First-principles data

the aqueous cleavage of the Si-O bond of Si(OH)3-OB(OH)2 (a cluster model of borosilicate glass) by H2F3⁻, 3 further explicit waters, etchant at 1 mol/L, associative path
functional: PBE0-D3(BJ)/SMD//B3LYP-D4
remark: this method missed its lab check
G$_{rel}$ of the reactant complex (RC) at 25 °C, with the infinitely separated reactants set to zero: 0.5 kJ/mol
free energy of the Si–F bond-forming transition state TS1 relative to the isolated reactants at 25 °C: 39.6 kJ/mol
ΔG$_{IM}$ relative to the sum of the isolated reactants (adduct intermediate, T = 25 °C): 22.5 kJ/mol
Gibbs energy change from the separated reactants to transition state 2 (Si–O bond scission accompanied by 2 hydrogen transfers) at 25 °C: 34.0 kJ/mol
G(product complex) − G(separated reactants) at 25 °C: -14.0 kJ/mol

reaction of H$_3$O⁺(aq) with the SiO$_2$ model cluster SiF$_3$-OSiH$_3$ that hydrolyzes the Si–O bond, no explicit water beyond the model, etchant concentration 1 mol·L⁻¹, associative mechanism
functional: PBE0-D3(BJ)/SMD//B3LYP-D4
remark: this method missed its lab check; a structure keeps a stray imaginary mode; with so few waters the separated reactants lie too high, so the etchant seems too reactive
G$_{rel}$ of the reactant complex (RC) at 25 °C, with the infinitely separated reactants set to zero: 27.0 kJ/mol

HCl-mediated Al–N bond scission in the AlN model cluster Al(OH)$_2$(H$_2$O)-NHAl(OH)$_2$(H$_2$O) in water, reactants plus 3 explicit H2O, preformed etchant complex conc. 1 M, direct non-adduct route
functional: ωB97M-V/SMD//B3LYP-D4
remark: this method missed its lab check; includes the metal's uptake of water; the metal may hold too few waters; forms with a further bridge, which can be much lower, were left out
G$_{rel}$ of the reactant complex (RC) at 25 °C, with the infinitely separated reactants set to zero: -48.6 kJ/mol
free-energy barrier from the separated reactants for Al–Cl bond formation and Al–N bond cleavage at 25 °C: 13.2 kJ/mol
G(product complex) − G(separated reactants) at 25 °C: -79.9 kJ/mol

acidic H$_3$O⁺-promoted hydrolysis of Ge(GeH$_3$)$_3$-GeH$_3$ in water breaking the Ge-Ge bond (cluster model of Ge), adduct-free direct pathway, 1 M etchant, 3 added explicit waters
functional: r2SCAN-D4/SMD//B3LYP-D4
remark: this method missed its lab check
G$_{rel}$ of the reactant complex (RC) at 25 °C, with the infinitely separated reactants set to zero: 32.8 kJ/mol
Gibbs free energy of the transition state (Ge–O formation, Ge–Ge cleavage and 2 H transfers) relative to the separated reactants at 25 °C: 183.9 kJ/mol
G(product complex) − G(separated reactants) at 25 °C: 62.1 kJ/mol

rupture of the Ti–N bond of Ti(OH)$_3$-NHTi(OH)$_3$ (a molecular model of the oxidised surface of titanium nitride) by the OH⁻ anion in water, hydrolytic pathway, 1 M etchant, 3 added explicit waters
functional: ωB97M-V/C-PCM//B3LYP-D4
remark: this method missed its lab check; includes the metal's uptake of water; the metal may hold too few waters; forms with a further bridge, which can be much lower, were left out
G$_{rel}$ of the reactant complex (RC) at 25 °C, with the infinitely separated reactants set to zero: -82.8 kJ/mol
G(product complex) − G(separated reactants) at 25 °C: -131.6 kJ/mol

hafnium silicate model compound SiF$_3$-OHf(OH)$_3$ undergoing Si–O cleavage by OH⁻ in aqueous medium, extra explicit waters: 3, etchant: 1 M, mechanism: associative
functional: ωB97M-V/SMD//B3LYP-D4
remark: this method missed its lab check; includes the metal's uptake of water; the metal may hold too few waters; forms with a further bridge, which can be much lower, were left out
G$_{rel}$ of the reactant complex (RC) at 25 °C, with the infinitely separated reactants set to zero: -91.7 kJ/mol
Gibbs free energy of the first transition state (Si-O bond formation and H transfer) relative to the separated reactants at 25 °C: -73.3 kJ/mol
relative Gibbs energy of intermediate 1 (adduct, 25 °C, separated reactants = 0): -107.2 kJ/mol
TS2 free energy vs. free reactants (2 H transfers, 25 °C): -62.9 kJ/mol
Gibbs energy ΔG of the 2nd intermediate (addition complex) relative to the infinitely separated reactants at 25 °C: -90.9 kJ/mol
relative Gibbs energy of TS3 at 25 °C (Si-O bond formation and H transfer, separated reactants = 0): -68.9 kJ/mol

splitting of the Ta–N bond of TaO(OH)$_2$-NHTaO(OH)$_2$ (a molecular model of the oxidised surface of tantalum nitride) on reaction with HCl in water, 3 extra explicit H2O, [preassociated etchant] = 1 M, via initial coordination of the entering group to the metal
functional: ωB97M-V/SMD//B3LYP-D4
remark: this method missed its lab check; includes the metal's uptake of water; the metal may hold too few waters; forms with a further bridge, which can be much lower, were left out
G$_{rel}$ of the reactant complex (RC) at 25 °C, with the infinitely separated reactants set to zero: -124.7 kJ/mol
free energy of the Ta–Cl bond-forming transition state TS1 relative to the isolated reactants at 25 °C: -114.2 kJ/mol
G(intermediate) − G(separated reactants) at 25 °C (bond intact, new non-aqua ligand on the metal): -139.2 kJ/mol
ΔG‡ of the second TS (Ta–N scission with H transfer, 25 °C) measured from the separated reactants: -92.7 kJ/mol
G(product complex) − G(separated reactants) at 25 °C: -185.3 kJ/mol

aqueous cleavage of the Si-O bond of Si(OSiH3)2(O⁻)-OSiH3 (a cluster model of SiO2 in an alkali) by HF, extra explicit waters: 3, etchant: 1 M, mechanism: associative
functional: ωB97M-V/SMD//B3LYP-D4
remark: this method missed its lab check
G$_{rel}$ of the reactant complex (RC) at 25 °C, with the infinitely separated reactants set to zero: -31.7 kJ/mol
free energy of the Si–F bond-forming transition state TS1 relative to the isolated reactants at 25 °C: -13.5 kJ/mol
ΔG$_{IM}$ relative to the sum of the isolated reactants (adduct intermediate, T = 25 °C): -29.5 kJ/mol
free energy of the second transition state (Si–O bond breaking) relative to the isolated reactants at 25 °C: 18.5 kJ/mol
G(product complex) − G(separated reactants) at 25 °C: -22.0 kJ/mol

Si(OH)$_2$F–OSiH$_3$ + H2O (aqueous Si–O cleavage, SiO$_2$ cluster model), microsolvated by 6 additional waters, in pure water, associative channel
functional: LC-ωPBE-D3(BJ)/SMD//B3LYP-D4
remark: this method missed its lab check
G$_{rel}$ of the reactant complex (RC) at 25 °C, with the infinitely separated reactants set to zero: 11.7 kJ/mol
free energy of the Si–O bond-forming transition state TS1 relative to the isolated reactants at 25 °C: 39.6 kJ/mol
relative Gibbs energy of intermediate 1 (adduct, 25 °C, separated reactants = 0): 30.5 kJ/mol
Gibbs energy ΔG of the 2nd intermediate (addition complex) relative to the infinitely separated reactants at 25 °C: 45.9 kJ/mol
ΔG(separated reactants → adduct IM3) at 25 °C: 46.9 kJ/mol
G(product complex) − G(separated reactants) at 25 °C: 23.1 kJ/mol

H$_2$O$_2$-mediated cleavage of the Ge–N bond in aqueous solution (O–O bond preserved, oxidised germanium nitride surface modelled as a GeF$_3$-NH$_2$ cluster), extra explicit waters: 3, etchant: 1 M, mechanism: associative
functional: ωB97M-V/SMD//B3LYP-D4
remark: this method missed its lab check
G$_{rel}$ of the reactant complex (RC) at 25 °C, with the infinitely separated reactants set to zero: 32.3 kJ/mol
relative Gibbs energy of intermediate 1 (adduct, 25 °C, separated reactants = 0): 5.0 kJ/mol
relative Gibbs energy of TS2 (hydrogen transfer, 25 °C, separated reactants as zero): 7.3 kJ/mol
Gibbs energy ΔG of the 2nd intermediate (addition complex) relative to the infinitely separated reactants at 25 °C: -0.1 kJ/mol
ΔG(separated reactants → adduct IM3) at 25 °C: -37.2 kJ/mol
G$_{rel}$ (TS4, Ge-O formation, 25 °C, zero at separated reactants): -28.4 kJ/mol

the aqueous cleavage of the Hf-O bond of Hf(OH)3-OHf(OH)3 (a cluster model of HfO2) by OH⁻, 6 further explicit waters, etchant at 1 mol/L, hydrolysis
functional: ωB97M-V/SMD//B3LYP-D4
remark: this method missed its lab check; includes the metal's uptake of water; the metal may hold too few waters; forms with a further bridge, which can be much lower, were left out
G$_{rel}$ of the reactant complex (RC) at 25 °C, with the infinitely separated reactants set to zero: -164.0 kJ/mol
ΔG‡ (Hf–O cleavage, 25 °C, vs. separated reactants): -113.1 kJ/mol
G(product complex) − G(separated reactants) at 25 °C: -141.4 kJ/mol

aqueous cleavage of the Si-Si bond of SiF3-SiH2CH3 (a cluster model of carbon-doped silicon) by HF, extra explicit waters: 3, etchant: 1 M, mechanism: associative
functional: r2SCAN-D4/SMD//B3LYP-D4
remark: this method missed its lab check
G$_{rel}$ of the reactant complex (RC) at 25 °C, with the infinitely separated reactants set to zero: 26.4 kJ/mol
Gibbs free energy of the first transition state (Si-F bond formation and H transfer) relative to the separated reactants at 25 °C: 22.7 kJ/mol
ΔG$_{IM}$ relative to the sum of the isolated reactants (adduct intermediate, T = 25 °C): 9.9 kJ/mol
Gibbs free energy change from the separate reactants to transition state 2 (Si–Si bond rupture with 2 H transfers) at 25 °C: 102.7 kJ/mol
G(product complex) − G(separated reactants) at 25 °C: -106.0 kJ/mol